1. Zn(OH)₂·H₂O (P1): PBEsol magnetic moment 0.00 μB per atom
2. Ca3Hg3Sb4 (I-43d): r2SCAN magnetic moment 0.00 μB per atom
3. MnSiN₂ (I4̄2d): r2SCAN magnetic moment 0.00 μB per atom
4. CuGe₃Si (R3̄m): r2SCAN magnetic moment 0.00 μB per atom
5. MgP2 (P41212): r2SCAN+rVV10 magnetic moment 0.00 μB per atom
6. ordered Mg₀.₈₇₅Zn₀.₁₂₅O (Fm3̄m): HSE06 magnetic moment 0.00 μB per atom
7. Mo₄Ta₈LiN₁₆ (P4/mmm): r2SCAN+rVV10 magnetic moment 0.00 μB per atom
8. Ga₄Cd₂SiP₄S₄ (P4̄): r2SCAN magnetic moment 0.00 μB per atom
9. NH₄LiZnBr₄ (Pna2₁): r2SCAN magnetic moment 0.00 μB per atom
10. Sn₄PtNa₁₆Te₁₂ (I23): HSE06 magnetic moment 0.00 μB per atom
11. KAg3Au2 (Cmmm): r2SCAN magnetic moment 0.00 μB per atom
12. ReMoW₂C₄ (Amm2): PBEsol magnetic moment 0.00 μB per atom
13. Nb₂SiS (P6̄m2): PBEsol magnetic moment 0.00 μB per atom
14. MnLaTe₄ (P4/nmm): r2SCAN+rVV10 magnetic moment 0.00 μB per atom
15. MnCoBi₂O₆ (R3): r2SCAN+U magnetic moment 0.60 μB per atom
16. TiCu₂Te₃ (Pmmn): r2SCAN+rVV10 magnetic moment 0.00 μB per atom
17. Mg₂AsN₃ (Cmc2₁): r2SCAN magnetic moment 0.00 μB per atom
18. SnNi₂Hf₂ (P4₂/mnm): r2SCAN magnetic moment 0.00 μB per atom
19. TaOsSb3 (P-4c2): r2SCAN magnetic moment 0.00 μB per atom
20. GaLuO₃ (R3̄c): r2SCAN magnetic moment 0.00 μB per atom
21. Al₃SiS₆ (P6̄): r2SCAN magnetic moment 0.00 μB per atom
22. NbHgO₂ (P6̄m2): r2SCAN (remark: the magnetic order is undecided) magnetic moment 0.06 μB per atom
23. AgZnAuSiTe4 (I-4): HSE06 magnetic moment 0.00 μB per atom
24. CuPb₄Se₄Br (P3m1): HSE06 magnetic moment 0.00 μB per atom